DFT results

| crystal | symmetry | theory | magnetic moment [μB/atom] |
|---|---|---|---|
| Pd2Ca2H | I4/mmm | r2SCAN | 0.00 |
| double perovskite MgBa2TeO6 | - | r2SCAN | 0.00 |
| Cu5Pd | F-43m | PBE | 0.00 |
| ordered In0.25Ga0.5Al0.25As | Pmn2_1 | r2SCAN+rVV10 | 0.00 |